First-principles data

Task: estimate the MACE-MPA-0 (machine-learned potential) result for a Hf dopant on a W site (HfW) in TaW2Si6 (C2/m, #12) (1 in 6).
Answer: substitution energy 0.26 eV

Task: estimate the r²SCAN result for the (100) facet of VWN2 (Imm2, #44) (7.0 Å film).
Answer: work function 4.64 eV

Q: What does PBEsol+D3 give for neutral antisite Cu on the In sublattice (CuIn) (site 2 of 2) in LiCuIn2Se4 (I-4, #82) (32-atom cell, from the pure elements) (remark: doubtful: it includes the strain energy of another functional's geometry)?
A: The defect formation energy is 2.57 eV.

Task: estimate the PET-MAD-S 1.6 (machine-learned potential) result for the (001) facet of HfTiO4 (hafnium titanate) (C2/m, #12) (6.5 Å film).
Answer: surface energy 0.65 J/m2